Simulation summary

Formula & Case & Theory & Mean bond length from Ni to the ligand's sulfuryl O [Å] & Mean bond length from Ni to water [Å] & Number of hydrogen bonds donated to the outer waters & Number of hydrogen bonds accepted from the outer waters \\
\hline
[Ni(HSO$_{4}$)(H$_{2}$O)$_{5}$]⁺ cation in water & octahedral, triplet, ligand bound by 1 sulfuryl O, protonated at sulfuryl O; ligand, in any protonation state: sulfate & B3LYP-D4/C-PCM with 12 explicit outer waters & 2.161 & 2.094 & 9 & 6 \\